TiW3Re4 (Im-3m) | r2SCAN meta-GGA | rigidity modulus: 165 GPa | modulus of elasticity: 425 GPa